1. tetragonal V-Mn-Ga compound V5Mn4Ga (space group P4/mmm, No. 123): r²SCAN atomic volume 13.6 Å^3/atom
2. Y5GeTe5 (space group C2/m): r2SCAN+rVV10 electronic density of states at the Fermi level N(E_F) 0.22 per eV per atom